First-principles data

We ran dielectric-dependent range-separated hybrid r²SCAN on interstitial molybdenum embedded within a suspended 2H-phase MoS2 monolayer subjected to 4% equibiaxial tension (remark: such values missed their lab check) and found that its donor level (0/+) above E_v is 0.41 eV, its donor level (0/+) below E_c is 1.35 eV and its ε(+1/0) − E_vac is -5.95 eV.
We ran HSE06 on substitutional In on the Zr site in monoclinic zirconium(IV) oxide (P21/c, No. 14) (spin-polarized, total moment 2 μB at charge state +1 and 1 μB at charge state 0) (remark: the same atoms are lower as another defect; the host itself traps this carrier about as well) and found that its donor level (0/+) above E_v is 0.45 eV and its donor level (0/+) below E_c is 4.84 eV.
When substitutional Pd on the W site in 2H-tungsten(IV) selenide is calculated with r²SCAN+rVV10 with HSE06 band edges (remark: less sure for a partly filled d or f shell), the donor level (0/+) above E_v is 0.24 eV, the donor level (0/+) below E_c is 1.26 eV, the acceptor level (-/0) above E_v is 0.78 eV and the acceptor level (-/0) below E_c is 0.72 eV.
When substitutional Ge on the C site in 4H-carborundum (P63mc, No. 186) (lattice site of multiplicity 2 and Wyckoff letter b, bonded to 4 Si, bond lengths averaging 1.88 Å) is calculated with HSE06 (remark: the host's gap may be too narrow), the donor level (0/+) above E_v is 0.40 eV and the donor level (0/+) below E_c is 2.74 eV.
When Ti in an interstitial position in m-hafnium(IV) oxide is calculated with G0W0 from r²SCAN + r²SCAN relaxation energies (remark: a lower state may be missing; less sure for a partly filled d or f shell; an unsure finite-size correction; the host's gap may be too narrow; not converged with the cell's size; not checked against measurements), the transition level (3+/4+) above E_v is 2.42 eV and the triple donor level (2+/3+) above E_v is 3.35 eV.
When Nb_Mo defect in a free-standing 2H-MoTe2 monolayer is calculated with HSE06 (remark: depends on the cell's size; such values missed their lab check), the donor level (0/+) above E_v is -0.19 eV, the donor level (0/+) below E_c is 1.76 eV and the ε(+1/0) − E_vac is -5.40 eV.
We ran HSE06 + a hydrogenic model with r²SCAN's band mass on Al in an interstitial position in zinc monoselenide (remark: a lower state may be missing; the host's gap may be too narrow; the guest may have taken a host atom's site; this method missed its lab check) and found that its donor level (0/+) above E_v is 2.40 eV and its donor level (0/+) below E_c is 0.02 eV.
We ran r²SCAN+rVV10 on the Co_W-V_S defect pair in a free-standing 2H-WS2 monolayer (remark: such values missed their lab check) and found that its double acceptor level (2-/-) above E_v is 2.67 eV, its double acceptor level (2-/-) below E_c is -0.70 eV and its ε(-1/-2) − E_vac is -3.28 eV.
When an adatom of Al on free-standing monolayer PdSe2 (pentagonal) is calculated with rev-vdW-DF2 (remark: such values missed their lab check), the donor level (0/+) above E_v is 0.41 eV, the donor level (0/+) below E_c is 0.98 eV, the ε(+1/0) − E_vac is -5.19 eV, the acceptor level (-/0) above E_v is 0.96 eV, the acceptor level (-/0) below E_c is 0.43 eV and the ε(0/-1) − E_vac is -4.64 eV.
We ran HSE06 on Sn-for-B substitution in a suspended h-BN monolayer (remark: such values missed their lab check) and found that its donor level (0/+) above E_v is -0.35 eV, its ε(+1/0) − E_vac is -6.92 eV, its acceptor level (-/0) above E_v is 2.55 eV and its ε(0/-1) − E_vac is -4.02 eV.
When P adatom on free-standing monolayer 2H-MoSe2 is calculated with r²SCAN+rVV10+SOC (remark: the same atoms are lower as another defect; such values missed their lab check), the donor level (0/+) above E_v is 0.07 eV, the donor level (0/+) below E_c is 1.39 eV, the ε(+1/0) − E_vac is -5.41 eV, the acceptor level (-/0) above E_v is 1.33 eV, the acceptor level (-/0) below E_c is 0.13 eV and the ε(0/-1) − E_vac is -4.15 eV.
We ran DD-RSH-CAM on substitutional C on the Si site in beta-trisilicon tetranitride and found that its donor level (0/+) above E_v is 0.77 eV and its donor level (0/+) below E_c is 6.11 eV.